hybrid DFT (HSE06) gives Si_C near the 4H-SiC(11-20)/SiO2 interface (4H-SiC region, 3.8 Å from interface no. 1, 4 Si in the site's first coordination shell) (remark: one site in one model; this method missed its lab check) an effective electron correlation energy, U_eff, of the defect in charge state +1 of 0.46 eV. RPBE predicts that ruthenium (Ru) [Fm-3m] (under equibiaxial tensile strain in the (111) plane, relaxed along the normal) (remark: not checked against measurements; in r2SCAN an instability sets in before the peak) has a first-peak true stress of the perfect crystal in biaxial tension of 39.1 GPa and a nominal equibiaxial strain at the stress maximum of 14 %. r²SCAN+rVV10 gives a free-standing (112) film of 8 cation layers cut from tetragonal (P42/nmc) HfO2 (indexed on a 3.6 × 3.6 × 5.2 Å cell, with 3 × (O added as a peroxide) on each face per 36 Å² cell) (remark: not checked against measurements; it may have no barrier to the lower form; only metastable) a Δd_2,3/d_bulk (cation layers counted from the surface, average of both surfaces) of 1.1 %, a Δd_3,4/d_bulk (cation layers counted from the surface, average of both surfaces) of 4.0 % and a Δd_4,5/d_bulk (cation layers counted from the surface, average of both surfaces) of -4.1 %. DFT-PBEsol gives the band of the rock of CH3 bonded to Si (the 2nd highest in wavenumber of 3 such; 2 modes per cell) at the reacting site before the step O-SiMe3* + AlMe3 → O-AlMe2* + SiMe4 (earlier: SiMe3(NMe2) binds at O-H and loses NMe2 as HNMe2) on hydroxylated α-Al2O3(0001), with 15.3 bridging OH per nm² (1.4 nm² cell) (remark: not checked against measurements) an integrated IR absorption intensity per cell, polarised along the surface normal of 4.3 km/mol. DFT (r2SCAN) predicts that Sn on Ta's site in Aurivillius-phase SrBi2Ta2O9 [Cmc21] has a number of unpaired spins in charge state +1 of 0.0, a number of unpaired spins in charge state 0 of 1 and a number of unpaired spins in charge state -1 of 0.0. r²SCAN+rVV10//rev-vdW-DF2 predicts that CH3CH2OH* decomposition to CH3CH2O* + H* over Ir(111) in the presence of coadsorbed ethylcyclopentadienyl (EtCp) at 1.9 nm⁻² (1.61 nm² surface supercell) (remark: the same calculation in rev-vdW-DF2 missed its lab check on clean surfaces' barriers) has an activation energy from the adsorbed reactant of 0.66 eV and a reverse barrier height, E_b,rev, from products at infinite separation on the surface of 0.62 eV. PBE0-D3(BJ)//ωB97X-D3(BJ) gives the gas-phase protolysis TaH2Cp2(OH) + H2O → TaHCp2(OH)2 + H2 (remark: the same calculation in ωB97M-V missed its lab check on transition metals' reaction enthalpies) a ΔH_rxn at 298 K of -39.2 kJ/mol. r²SCAN+rVV10 predicts that the band of the bend of OH bonded to Si (mixed with the Si-O stretch of OH bonded to Si; motion of the slab's own bonds; one mode per cell) on silylated amorphous SiO2 at coverages of 2.1 nm⁻² for OSi(CH3)3 and 2.1 nm⁻² for OH (1.5 nm² supercell) (remark: not checked against measurements; one small patch, and a learned potential made the glass) has an integrated IR absorption intensity per cell, polarised along the surface normal of 2.6 km/mol.